Computed values

When monoclinic PbSi5 (space group C2/m, #12) (biaxially strained by +1.2% in the (001) plane) is calculated with GGA-PBEsol (remark: without LO-TO splitting), the highest zone-center phonon is 483 cm⁻¹.
We ran GGA-PBEsol on orthorhombic Ge4SeTe3 (space group Cmmm, #65) (remark: without LO-TO splitting) and found that its highest zone-center phonon is 178 cm⁻¹.
When tetragonal CoNb2 (space group I4/mcm, #140) (biaxially strained by -3% in the (110) plane) is calculated with GGA-PBEsol (remark: without LO-TO splitting), the highest zone-center phonon is 356 cm⁻¹.
We ran PET-OMAD-S (machine-learned potential) on monoclinic AsIn4N2P (space group Pm, #6) ([010]–[001] shear strain: +2.25%) (remark: without LO-TO splitting) and found that its highest zone-center phonon is 485 cm⁻¹.